PBE run on trigonal C₂SiV (P3m1, trigonal), Al incorporated on the Si sublattice, 1 of 9 replaced finished: DOS near EF (about ±0.4 eV) = 0.510 states/eV per atom, spin polarisation in the vicinity of the Fermi level = 21.88 %, maximum spin magnetic moment on a single atom = 0.580 μ_B
r2SCAN run on cubic Co₆NbTa (Fm3̄m, cubic) finished: DOS near EF (about ±0.4 eV) = 0.835 states/eV per atom
r²SCAN+SOC run on YTh3P7Cl (Cm), far pair finished: DOS near EF (about ±0.4 eV) = 0.198 states/eV per atom
LDA run on tetragonal Al₄Co₂IrNi (P4/mmm, tetragonal) finished: DOS near EF (about ±0.4 eV) = 0.464 states/eV per atom, maximum spin magnetic moment on a single atom = 0.003 μ_B
PBE run on tetragonal N₂NbTi (P4/mmm, tetragonal) finished: DOS near EF (about ±0.4 eV) = 0.445 states/eV per atom
r2SCAN run on trigonal C₄Ge₄Si₅Sn₃ (P3m1, trigonal), neutral vacant Ge site (site 4 of 4), 48-atom simulation cell (remark: doubtful: the cells may differ in a second way, such as a distortion that only some of them made, so their differences needn't come from the stated change) finished: DOS near EF (about ±0.4 eV) = 0.108 states/eV per atom
LDA run on cubic NbTa₃ (Fm3̄m, cubic), neutral Ta antisite on the Nb site, 32-atom simulation cell finished: DOS near EF (about ±0.4 eV) = 1.277 states/eV per atom
PBEsol run on HfSe₆TaZr, I incorporated on the Se sublattice (next to 2 Ta and 1 Zr) in a sheet, 1 of 18 replaced finished: DOS near EF (about ±0.4 eV) = 0.302 states/eV per atom